Simulation summary

[transition-state theory on rev-vdW-DF2//r2SCAN+rVV10] amorphous Ta2O5 with 4.7 OH per nm², MoO2Cl2 adsorbed on a full inhibitor layer of (dimethylamino)trimethylsilane (bound by SiMe3(NMe2) + H* → SiC3H9* + C2H7N; 3.9 per nm²), less one molecule per cell,, 1.27 nm² cell (remark: not checked against measurements; one patch of a glass that a learned potential made; the slab has a lower form; with estimated vibrations): Arrhenius activation energy of molecular desorption (400 °C) = 0.60 eV, log10 of the rate constant of molecular desorption in s⁻¹ (250 °C) = 11.7, log10 of the rate constant of molecular desorption in s⁻¹ (400 °C) = 13.0
[optB88-vdW//rev-vdW-DF2] surface reaction CCHCHCHCCC_ads → CCHCHCHC_ads + C2_ads at the Al/Co-terminated (110) surface of CoAl (remark: not checked against measurements; the program warned about an electronic state): reaction energy (each species adsorbed separately) = -0.75 eV
[r2SCAN+rVV10] a shorted capacitor of wurtzite AlN (0001) between N-ended TiN(111) electrodes, 8 cation planes thick, rock-salt TiN strained to fit the film, abrupt single-domain model (remark: not checked against measurements; an electrode reconstructed; sensitive to the k-mesh): out-of-plane electric field in the film (negative if it opposes the polarization) = 2.3 MV/cm
[HSE06 ΔSCF] Si(001) with an overlayer of Si4O5N2, N atom (bonded to 3 Si at 1.69 to 1.72 Å; 4.9 Å from the defect's centre; 1.9 Å into the amorphous Si4O5N2 from the interface) at interstitial H (charge -1; 1.4 Å into the Si from the interface) in a stack (remark: atoms' shifts narrowly missed their lab check; one small model of the interface): core-level N 1s binding-energy shift (relative to the mean line inside the amorphous Si4O5N2 without the defect) = -1.19 eV
[RPBE//r2SCAN+rVV10] Mo(110) with 0.9 F per nm² on its terrace, etch step *MoOF2 + *F → MoOF3(g) (the Mo is an adatom, and takes F from the terrace), 1.12 nm² cell (remark: not checked against measurements; a structure isn't fully relaxed; the open-shell product is less sure): reaction energy (to the separated products) = 2.64 eV, desorption energy of the gaseous product = 2.35 eV, desorption energy of the gaseous product (from its lowest adsorbed form found) = 2.58 eV
[r2SCAN+rVV10] polar orthorhombic (Pca21) ZrO2 with Sr on 3.12% of the cation sites and compensating vacancies on 1.56% of the O sites, (001) film at 0% biaxial strain, one quasi-random Zr31SrO63 cell, uniform polarization reversal through the tetragonal structure (remark: this method missed its lab check; real films switch at far lower fields): intrinsic coercive field from the path's steepest slope (forward) = 8.4 MV/cm, intrinsic coercive field from the path's steepest slope (backward) = 4.4 MV/cm
[ωB97M-V//r2SCAN+rVV10] amorphous Si3N4 film surface with NH2 and NH site densities of 4.3 and 4.3 nm⁻², respectively, reaction N-H* + Si(nPr)Cl3 → N-Si(nPr)Cl2* + HCl (Si(nPr)Cl3 = trichloro(propyl)silane), 1.16 nm² supercell (remark: not checked against measurements; its edge-sharing tetrahedra may be unusually reactive; one patch of a glass that a learned potential made; the slab has a lower form): reaction energy (from the separated reactants to the adsorbed products) = -0.46 eV, reaction energy (from the separated reactants to the separated products) = -0.20 eV, desorption energy of the gaseous product = 0.26 eV
[r2SCAN+rVV10 + harmonic transition-state theory on rescaled r2SCAN geometries and vibrations] V2AlC in P6_3/mmc, hexagonal, interstitial H (H(i)) diffusion, in the (001) plane, along the overall fastest direction, excluding tunneling, 1 bar H2 atmosphere, hypothetical dilute solution without compound formation (remark: not checked against measurements): log10 of the permeability in atoms/(m s) (100 °C) = 9.4, log10 of the permeability in atoms/(m s) (400 °C) = 13.7, log10 of the permeability in atoms/(m s) (800 °C) = 15.7